Calculated properties

a (110)-oriented holmium vanadate surface (space group I41/amd) (7.5 Å thick film) was studied in r2SCAN, where its maximum spin magnetic moment on a single atom equals 3.950 Bohr magnetons.
a (101)-oriented intermetallic Fe4Pt5Ni4 surface (space group I4/m) (3.4 Å thick film) was studied in EAM (force field), where its surface energy γ equals 2.75 J/m^2.